Simulation summary

bare (111)-oriented silver surface, C atom (in C2H5Zn; bonded to 2 H, C and Zn) of the adsorbed product of the step ZnEt2 → ZnEt* + Et*, coverage 0.87 × 10¹⁴ cm⁻²
functional: PBEsol ΔSCF on r2SCAN+rVV10 geometries
remark: not checked against measurements; the product may have lower forms
core-level C 1s binding-energy shift (relative to C bonded to 2 H, C and Zn in gaseous ZnEt2, after adding the adsorbate-free surface's work function): -1.64 eV

gas-phase dissociation InMe2(SMe)⁺ → InMe2 + SMe⁺ (rearranged)
functional: ωB97M-V//ωB97X-D3(BJ)
remark: not checked against measurements
0 K dissociation energy: 2.96 eV

Sb on Ta's site in amorphous Ta75Si25, mean over sites
functional: r²SCAN
remark: not checked against measurements; a learned potential made the glass; some hops end in hardly any well; only 2 sites gave a value; sites were chosen for an easy hop of the host's atom
vacancy exchange barrier with a neighboring Ta vacancy: 0.59 eV
vacancy-hop activation energy relative to Ta self-diffusion (migration barrier difference minus binding energy): -0.18 eV

SiOCN (amorphous, 11 at% H, model formula Si40O40N18C10H14), reaction Si-C + HCl → Si-Cl + H-C of one molecule with one Si-C bond, lowest value found among bonds of this type
functional: r2SCAN on r2SCAN+rVV10 geometries
remark: the same calculation in r2SCAN+rVV10 missed its lab check on reaction energies; the glass is a bond-switching model
E(product) − E(empty glass) − E(free molecule): -2.50 eV

amorphous SiO2 with a surface OH density of 4.1 nm⁻², band of the antisymmetric N-C stretch of CH3 bonded to N (mixed with the rock of CH3 bonded to N; one mode per cell) at the reacting site before the step O-H* + (O)2Hf(C5H5)(NMe2)* → (O)3Hf(C5H5)* + HNMe2 (earlier: HfCp(NMe2)3 binds at O-H and loses NMe2 as HNMe2, then the grafted group loses NMe2 as HNMe2 to another O-H), 1.5 nm² surface cell
functional: r2SCAN+rVV10
remark: one small patch, and a learned potential made the glass
mean internuclear distance r of the bonds taking part in the stretch: 1.453 Å
k∥ (Cartesian, interatomic, along the bond): 19.9 eV/Å²
band composition (share of the assigned motion): 77 %

C_i near the SiO2/4H-SiC(0001) and (000-1) interfaces (structure model 3), 3.6 Å into the 4H-SiC from interface 2, the C face, (000-1), of 4H-SiC against SiO2, bonded to 1 C + 3 Si at charge +2, bonded to 1 C + 3 Si at charge -2
functional: HISS
remark: one site in one model; includes a wider rearrangement of the stack; not converged with the cell's size; its depth differs with its charge; the same calculation in HSE06 missed its lab check
-1/-2 trap level above the valence band edge of 4H-SiC: 2.91 eV

gas-phase metathesis reaction Ti(CH3CH(CH3)O)4 + BH3 ⟶ TiH(CH3CH(CH3)O)3 + BH2OCH(CH3)2
functional: PW6B95-D3(BJ)//ωB97X-D3(BJ)
remark: not checked against measurements
reaction enthalpy ΔHr (298 K): -8.7 kJ/mol

sandwich of non-crystalline Al2O3 between TiN(001) slabs (oxygen content raised by 5.2 atoms per nm²), O atom (bonded to 1 Ti at 1.85 Å and 2 Al at 1.98 to 2.00 Å; bonded to the added Ti; 3.9 Å into the amorphous Al2O3 from the electrode's outer plane) at Ti on Al's site (2.2 Å into the amorphous Al2O3 from the electrode's outer plane) in a stack
functional: r2SCAN ΔSCF
remark: atoms' shifts narrowly missed their lab check; one small model of the interface; the stack has a lower, rebuilt form; the shift's zero is unsure by a few tenths of an eV
O 1s core-level shift relative to the mean binding energy 3 to 5.5 Å from the metal in defect-free amorphous Al2O3: -0.51 eV